Simulation summary

We ran r2SCAN meta-GGA on CsInTe2 in No. 140 and found that its ε_∞ (r2SCAN) is 6.07.
We ran r2SCAN meta-GGA on KSbO2 in C2/c and found that its ε_∞ (r2SCAN) is 3.66.